| Crystal | Space group | Theory | Cell volume per atom [Å³/atom] |
|---|---|---|---|
| La<sub>6</sub>YAl<sub>2</sub> | C2/m | r2SCAN meta-GGA | 33 |